bare Pd(111), Si atom (in SiH; bonded to H, and to 3 Pd of the surface) of the adsorbed product of the step SiH4 → SiH3* + H*, coverage 0.95 per nm²; PBEsol ΔSCF on r2SCAN+rVV10 geometries (remark: its lab check passed, but had no case like this; the product may have lower forms); core-level Si 2p3/2 binding energy (from the Fermi level, calibrated to one measured line) 99.92 eV
gas-phase insertion MoCp2Cl2 + SiF2 → Mo(SiClF2)Cp2Cl; transition-state theory with Eckart tunneling on ωB97M-V//ωB97X-D3(BJ) (remark: this method missed its lab check on rates; spin-contaminated; may be far slower at low pressure); log10 of the reaction probability per collision (100 °C, high-pressure limit) -12.0; log10 of the reaction probability per collision (200 °C, high-pressure limit) -10.8; log10 of the reaction probability per collision (300 °C, high-pressure limit) -10.1; log10 of the reaction probability per collision (400 °C, high-pressure limit) -9.5
gaseous RuH(iPr-amd)(CO)2, name: dicarbonyl(N,N'-diisopropylacetamidinato)hydridoruthenium; G0W0@ωB97X-D3(BJ)//ωB97X-D3(BJ) (remark: not checked against measurements); binding energy of occupied level 1 (counted from the highest, with levels of like energy grouped) 7.5 eV; binding energy of occupied level 2 (counted from the highest, with levels of like energy grouped) 8.6 eV; binding energy of occupied level 3 (counted from the highest, with levels of like energy grouped) 9.2 eV; binding energy of occupied level 4 (counted from the highest, with levels of like energy grouped) 10.1 eV; binding energy of occupied level 5 (counted from the highest, with levels of like energy grouped) 10.7 eV; binding energy of occupied level 6 (counted from the highest, with levels of like energy grouped) 11.5 eV
Mo in #229, (100) cleavage through a layer of substitutional V on Mo sites, 2.52 V atoms/nm² (1 per 4 primitive surface cells), charge-neutral supercell, cleaved between atomic layers 1.58 Å apart; r²SCAN (remark: not checked against measurements; r2SCAN probably overstates the clean faces' magnetism); relaxed work of separation (both faces together) 6.81 J/m²
diamond cubic Si in #227, Si(i)-B(Si), M_tot = 1 μ_B at q = 0, M_tot = 0 μ_B at q = -1; r2SCAN + one-dimensional multiphonon theory with HSE06 coupling (remark: one charge is never the lowest (negative U); from an extrapolated curve; other routes probably dominate; such values missed their lab check badly, and real capture can be far faster); direct multiphonon capture cross-section at 300 K (hole capture at charge -1) 1.2e-16 cm²
Al8SbAs7 in #216, Na(i) center, ordered alloy; HSE; distance from the Na atom to its nearest neighbour, Al (charge +1) 2.67 Å
Mo2N in #141, Pt(i) diffusion; r²SCAN (remark: not checked against measurements; the host's order may not be its lowest; the perfect host can distort, which makes this less sure; the ideal crystal is unstable in this method; a lower, disordered structure isn't counted); migration barrier (in all three dimensions) 2.25 eV; solution energy at the highest saddle (against bulk Pt) 6.46 eV
B1 MgO, B(Mg)-Al(Mg), charge +1, spin 1/2, about Cs symmetry, nucleus: Mg with 6 O at 2.04 to 2.12 Å and 1 B at 2.53 Å, 2.53 Å from the atom with the most spin; PBEsol on HSE06 geometries; quadrupole coupling eQVzz/h of ²⁵Mg -1.13 MHz; net spin on the atom (in its Voronoi cell) 0.009 electrons
amorphous In-Zn oxide (In:Zn = 2:1), Zn atom (bonded to 3 O at 1.87 to 1.97 Å), defect-free, quenched sample 6; r²SCAN (remark: such values missed their lab check; a learned potential made the glass); quadrupole coupling C_Q of ⁶⁷Zn 49.4 MHz; field-gradient asymmetry η 0.21
Ni3Al in #221, random substitution of nickel by aluminum, 16% Ni-site defects, equivalent to 12.0 in every 100 lattice sites, spins initialized ferromagnetically; GGA-PBEsol (remark: any ferromagnetism of this host is weak, and may not be real); rough share of the projected density of states at the Fermi level (on Al) 5 %; rough share of the projected density of states at the Fermi level (on Ni) 95 %
cleavage of the Si–Sn bond by aqueous F⁻ in the SiH2(OH)-SnH3 cluster model of SiGeSn, associative attack at 1 molar etchant, with 3 more water molecules included explicitly; ωB97M-V/SMD//B3LYP-D4 (remark: this method missed its lab check; rough, as its top isn't a saddle); Gibbs energy barrier at 25 °C (largest rise from the reactants or any minimum reached first) 35.0 kJ/mol; log10 of the Eyring rate per bond in s⁻¹ (25 °C, 1 mol/L of etchant) 6.7; log10 of the second-order Eyring rate constant per bond in L mol⁻¹ s⁻¹ (25 °C, dilute limit) 6.7
HfZrO4 in Pc, Ti on Hf's site next to interstitial H, polar orthorhombic phase, Hf and Zr in alternate (001) planes, charge -3, spin 1, about C1 symmetry, nucleus: Ti with 7 O at 2.18 to 2.42 Å, part of the defect and with the most spin; HSE (remark: transition-metal guests' couplings missed their lab check; much of the isotropic part may be the PAW potential's error; the orbital term is left out, and may be large); principal ⁴⁷Ti hyperfine value (smallest in size) 37.4 MHz; principal ⁴⁷Ti hyperfine value (middle in size) 42.3 MHz; principal ⁴⁷Ti hyperfine value (largest in size) 44.6 MHz; core-polarization part of the isotropic ⁴⁷Ti hyperfine coupling 51.5 MHz